Computed values

Ti4AgCu3Al4 (Amm2), neutral Al-on-Ti antisite (next to 1 Ag, 5 Al, 6 Cu and 4 Ti), 36-atom cell | DFT (PBEsol) (remark: doubtful) | net μ_spin per cell 7.489 μB
tetragonal MnNiZn6 (P4/mmm), Cu-on-Ni substitution, 1 in 4 | r²SCAN+rVV10 (remark: doubtful) | net μ_spin per cell 13.51 μB